| Crystal | Space group | Case | Method | Remark | Isotropic hyperfine constant a(²⁵Mg) [MHz] | ²⁵Mg axial hyperfine parameter b (A∥ = a + 2b) [MHz] |
|---|---|---|---|---|---|---|
| magnesium oxide (MgO) | Fm3̄m, No. 225 | substitutional hafnium on the magnesium site, charge 0, spin 1, about C2h symmetry, nucleus: Mg with 6 O at 2.07 to 2.11 Å, 3.05 Å from the atom with the most spin, mean of 2 alike | r²SCAN on HSE06 geometries | the isotropic part lacks core polarization | -3.08 | -0.09 |